compound & space group & case & method & remark & result \\
\hline
aluminum monoxycarbide & I-42d, #122 & - & PBEsol & - & m$_h$* (harmonic average over directions) 1.274 m₀; G$_{VRH}$ 77.97 GPa; E$_{VRH}$ 201.2 GPa; energy relative to the R-3m phase 42.90 meV/atom; isotropic Poisson ratio (VRH) 0.290 \\
Ta$_3$W$_2$Ti & P4/mmm, #123 & - & PBEsol & - & ab-plane ρ × λ 5.114 10⁻¹⁶ Ω m²; bulk resistivity × MFP, c direction 15.13 10⁻¹⁶ Ω m²; isotropic Poisson ratio (VRH) 0.355; longitudinal acoustic velocity (polycrystalline average) 4.374 km s⁻¹; transverse elastic wave velocity in the polycrystal 2.076 km s⁻¹; Θ$_D$ (elastic) 272.0 K \\
BaPtF & R-3m, #166 & - & LDA & doubtful: it includes the strain energy of another functional's geometry & heat of formation -2.28 eV atom⁻¹ \\
BaO$_3$ & Aea2, #41 & - & vdW-DF3-opt2 & - & cell volume per atom 16.8 Å3/atom \\
AgLiIn$_2$Se$_4$ & I-4, #82 & on the lattice of NaLiIn2Se4 & DD-r2SCANH & - & computed energy gap 2.01 eV \\
Ge$_3$C & P3m1, #156 & - & r2SCAN & - & heat of formation 1.01 eV atom⁻¹ \\
In$_6$PSb$_2$As$_3$ & C2, #5 & - & r2SCAN & - & mass density 5.462 g/cc; mean nearest-neighbor separation 2.655 angstrom; lattice parameter a 6.228 angstrom; b 18.63 angstrom; cell parameter along the c axis 6.226 angstrom; β (conventional cell) 90.01 deg \\
FePtNi$_{10}$ & C2/m, #12 & -1.6% uniaxial strain along [010] & HISS & - & DOS within ~0.4 eV of E$_F$ 0.184 states/eV per atom; spin polarization P close to the Fermi level 5.27 %; max. atomic spin moment m$_s$ 3.490 μB; energy difference ΔE with respect to the unstrained lattice 1.079 meV/atom; uniaxial stress (tension positive) -2.032 GPa \\
YSc$_2$AlN$_4$ & R-3m, #166 & +1.6% biaxial strain in the (10-10) plane, other dimensions held & PET-OMat-S (machine-learned potential) & without LO-TO splitting & highest-frequency Γ mode without LO–TO splitting 625 cm-1 \\
BaZrAs2O8 & C2/m & - & r2SCAN & - & cell volume per atom 16.0 Å3/atom \\
SrAu2MgSn & I-4m2 & on the lattice of SrAu2ZnSn & PBEsol & - & phonon contribution to the basal-plane electrical resistivity at 300 K 21.18 micro-ohm cm; phonon contribution to the c-axis resistivity at 300 K 22.97 micro-ohm cm; electron-phonon coupling constant λ 0.453; conduction-electron mean free path at 300 K 6.690 nm \\
Ti$_2$Nb$_2$Ru & R-3m, #166 & - & RPA@r2SCAN & - & heat of formation -0.18 eV atom⁻¹ \\
Zr$_3$GeO$_8$ & I-42m, #121 & +0.75% shear strain between [001] and [110] & MS0 & - & energy difference ΔE with respect to the unstrained lattice 0.057 meV/atom; τ 0.222 GPa \\
La$_2$ScSi$_2$ & Immm, #71 & - & r2SCAN & - & cell volume per atom 25.8 Å3/atom \\
MoCo$_2$ & Cmcm, #63 & at 15 GPa & MACE-MPA-0 (machine-learned potential) & - & cell volume per atom 11.4 Å3/atom \\
Ba$_2$MgF$_6$ & I4/mmm, #139 & - & HSE06+BSE & - & E$_b$ (lowest direct exciton) 1.308 eV; BSE refractive index at 589 nm 1.627 \\